DFT results

interstitial Ag atom in the vicinity of the a-HfO$_2$/a-InGaZn$_4$O$_7$ interface, 3.7 Å inward from interface 2 in amorphous InGaZn$_4$O$_7$, bonded to 4 O at q = +5 and to 3 O + 3 Zn at q = +1; TASK (remark: one site in one model; includes a wider rearrangement of the stack; involves a charge at which the stack's own anions bond to each other; the defect moves or rebonds away from this site; not converged with the cell's size; its depth differs with its charge); effective correlation energy U (charge +4) 0.34 eV
Si vacancy near the interface of an Al$_2$O$_3$ layer on 4H-SiC(0001), Al$_2$O$_3$ on Si-face 4H-SiC(0001), interface 1, 5.9 Å deep in the 4H-SiC, site with 4 C neighbours; HSE06 (remark: one site in one model; the defect moves or rebonds away from this site; this method missed its lab check); effective correlation energy U (charge +1) 0.69 eV; effective correlation energy U (charge 0) 0.03 eV; effective correlation energy U (charge -1) 0.33 eV
H_i near the SiO$_2$/Si$_{0.5}$Ge$_{0.5}$(001) interface, Si$_{0.5}$Ge$_{0.5}$ coherently strained to Si, distance to interface 1 = 0.6 Å, in a-SiO$_2$, CN(Si) = 1 at q = +1, CN(Si) = 1 at q = -1; r²SCAN (remark: one site in one model; includes a wider rearrangement of the stack; its rebonding leaves an atom further out short of a bond; the same calculation in HSE06 missed its lab check); effective correlation energy U (charge 0) 0.38 eV
oxygen vacancy (V_O) close to the interface of indium-terminated InP(001) with Al$_2$O$_3$, 3.5 Å into the amorphous Al2O3 from interface 1, the upper cation-terminated (001) face of InP against Al2O3, at a site bonded to 3 Al; HISS (remark: one site in one model; includes a wider rearrangement of the stack; a lower structure may be missing; the same calculation in HSE06 missed its lab check); effective correlation energy U (charge +1) -1.64 eV